Computed values

We ran GFN1-xTB (tight binding) on PbSi2N4 (space group Cc) and found that its mean atomic volume is 12 Å³/atom.